{"formula": "ZrTa₃AlSn", "sg": "Aem2", "case": "SL with (m, n) = (1, 1)", "xc": "r²SCAN", "mean separation ⟨d⟩ between aluminum and its 10 closest neighbors [angstrom]": 2.752}